| compound | system | method | shortest Cl–W distance between the molecule and the surface (Cl in the molecule, W in the surface) [Å] | shortest Hf–W distance between the molecule and the surface (Hf in the molecule, W in the surface) [Å] | vertical distance of the precursor's Hf above the undisturbed layer's highest heavy atom [Å] | net Bader charge on the adsorbed molecule [e] |
|---|---|---|---|---|---|---|
| bare W(110) | HfCl4 adsorbed on a full inhibitor layer of acetylacetone (enol) (bound by Hacac → C5H7O2* + ½ H2; 2.7 per nm²), less one molecule per cell,, 1.48 nm² cell | r2SCAN+rVV10 | 2.52 | 2.81 | -0.9 | -0.73 |